DFT results

At the scalar-relativistic LDA level, an isolated pair of neutral Ru and I atoms (lowest electronic state found, relative to the separate atoms) (remark: not checked against measurements) shows an interaction energy (0.35 Å apart) of 8813.0 eV, an interaction energy (0.4 Å apart) of 6076.7 eV, an interaction energy (0.45 Å apart) of 4387.0 eV, an interaction energy (0.5 Å apart) of 3263.1 eV, an interaction energy (0.6 Å apart) of 1859.3 eV and an interaction energy (0.7 Å apart) of 1069.7 eV.
At the scalar-relativistic PBE0 level, an isolated pair of neutral Co and Xe atoms (lowest electronic state found, relative to the separate atoms) (remark: not checked against measurements) shows an interaction energy (0.7 Å apart) of 681.2 eV, an interaction energy (0.8 Å apart) of 419.2 eV, an interaction energy (0.9 Å apart) of 257.9 eV, an interaction energy (1 Å apart) of 158.9 eV, an interaction energy (1.1 Å apart) of 100.5 eV and an interaction energy (1.2 Å apart) of 65.85 eV.
At the scalar-relativistic MP2 level, a single gas-phase pair of neutral Ne and Cd atoms (lowest-energy state found, with respect to the isolated atoms) (remark: not checked against measurements) shows an interaction energy (0.5 Å apart) of 956.3 eV, an interaction energy (0.6 Å apart) of 538.7 eV, an interaction energy (0.7 Å apart) of 321.8 eV, an interaction energy (0.8 Å apart) of 201.4 eV, an interaction energy (0.9 Å apart) of 130.7 eV and an interaction energy (1 Å apart) of 86.29 eV.
At the scalar-relativistic MP2 level, an isolated pair of neutral Be and Rb atoms (lowest electronic state found, relative to the separate atoms) (remark: not checked against measurements) shows an interaction energy (0.1 Å apart) of 10255.4 eV, an interaction energy (0.125 Å apart) of 7096.4 eV, an interaction energy (0.15 Å apart) of 5128.7 eV, an interaction energy (0.2 Å apart) of 2951.6 eV, an interaction energy (0.25 Å apart) of 1887.6 eV and an interaction energy (0.3 Å apart) of 1303.9 eV.
At the scalar-relativistic LDA level, a neutral Ar atom interacting with a second neutral Ar atom in vacuum (lowest-energy state found, with respect to the isolated atoms) (remark: the same calculation in r2SCAN missed its lab check on noble gases' repulsion below 80 eV) shows an interaction energy (0.15 Å apart) of 11281.9 eV, an interaction energy (0.2 Å apart) of 6480.5 eV, an interaction energy (0.25 Å apart) of 4132.9 eV, an interaction energy (0.3 Å apart) of 2847.1 eV, an interaction energy (0.35 Å apart) of 1965.7 eV and an interaction energy (0.4 Å apart) of 1396.2 eV.
At the scalar-relativistic LDA level, a single gas-phase pair of neutral Ba and Hg atoms (lowest-energy state found, with respect to the isolated atoms) (remark: not checked against measurements) shows an interaction energy (0.4 Å apart) of 9290.2 eV, an interaction energy (0.45 Å apart) of 6514.0 eV, an interaction energy (0.5 Å apart) of 4724.3 eV, an interaction energy (0.6 Å apart) of 2625.6 eV, an interaction energy (0.7 Å apart) of 1516.9 eV and an interaction energy (0.8 Å apart) of 922.5 eV.
At the scalar-relativistic ωB97M-V level, a single gas-phase pair of neutral Tc and Rh atoms (lowest-energy state found, with respect to the isolated atoms) (remark: not checked against measurements) shows an interaction energy (1.3 Å apart) of 38.42 eV, an interaction energy (1.4 Å apart) of 21.40 eV, an interaction energy (1.5 Å apart) of 11.20 eV, an interaction energy (1.6 Å apart) of 5.271 eV, an interaction energy (1.8 Å apart) of 0.309 eV and an interaction energy (2 Å apart) of -1.613 eV.
At the scalar-relativistic r²SCAN level, a single gas-phase pair of neutral Na and Ru atoms (lowest-energy state found, with respect to the isolated atoms) (remark: not checked against measurements) shows an interaction energy (0.5 Å apart) of 955.1 eV, an interaction energy (0.6 Å apart) of 526.1 eV, an interaction energy (0.7 Å apart) of 312.1 eV, an interaction energy (0.8 Å apart) of 195.7 eV, an interaction energy (0.9 Å apart) of 126.9 eV and an interaction energy (1 Å apart) of 82.64 eV.